First-principles data

A Zn atom (with a share of the trapped electrons; neighbours O at 1.98, 2.05 and 2.10 Å; nearest metal Zn at 2.45 Å; 4.29 Å from the defect) at interstitial H (charge -1; as a hydroxyl; nearest metals Zn at 2.4 Å, Zn at 2.4 Å, Zn at 2.7 Å, Zn at 2.8 Å and Zn at 2.9 Å) in amorphous ternary oxide containing indium and zinc in a mole ratio of 1 to 3 was studied in LAK ΔSCF on r²SCAN geometries (remark: not checked against measurements; a learned potential made the glass; it may ionize in a larger cell; metals trap two of the electrons, and in HSE06 such forms are almost never as stable as charge +1; includes a lasting rearrangement of the glass; without the cell's charged background, about 0.2 eV higher per unit of positive charge), where its E<sub>B</sub>(Zn 2p) − ⟨E<sub>B</sub>(Zn 2p, defect-free film)⟩ equals -0.13 eV.